Simulation summary

Crystal  Method  Remark  Result
cubic GaN, doped with 10^16 cm⁻³ Mg, grown at 850 °C with anion share 0.9 and 10^−2 bar of hydrogen, annealed at 800 °C  VASP (PBEsol with hybrid band edges)  hydrogen from H2 or its compound with the anion, whichever gives it the lower chemical potential  acceptor level 0.127 eV
indium-doped GeO2 with a dopant concentration of 10^15 cm⁻³, annealed at 1000 °C after growth at 1000 °C, an anion share of 0.9 and a hydrogen partial pressure of 10^−0.5 bar  VASP (PBEsol with hybrid band edges)  hydrogen from H2 or its compound with the anion, whichever gives it the lower chemical potential  acceptor level 0.112 eV
Zn-doped GaSb (10^19.4 cm⁻³) grown at 500 °C with an anion share of 0.65  HSE (33% exact exchange) with PBEsol spin-orbit shift  -  acceptor level 0.0106 eV
hexagonal 4H-SiC with Al at a doping level of 10^19.5 cm⁻³ (growth conditions: 1800 °C, anion share 0.7)  HSE06 with charged-cell correction  -  acceptor level 0.213 eV
Cu2O, doped with 10^17.1 cm⁻³ Mg, grown at 1100 °C with anion share 0.62  VASP (PBEsol with hybrid band edges)  -  acceptor level 0.145 eV; log10 of the compensating charge per cm³ 19.7
Na-doped SnSe (10^17.5 cm⁻³) grown at 520 °C with an anion share of 1  HSE (33% exact exchange)  -  acceptor level 0.00300 eV